Computed values

r²SCAN+SOC run on monoclinic Ge5Si(010) (P21/m), 8.0 Å film with H-terminated surfaces finished: ionization potential (IP) = 4.6 eV